According to DFT-r2SCAN, Si at the Σ5 (210)[001] symmetric tilt grain boundary in fcc Cu (1.17 solute atoms per nm²) (remark: this method missed its lab check) has a segregation energy at the most favorable segregation site, referenced to the lowest-energy bulk Cu site (negative means segregation is favorable) of -0.38 eV.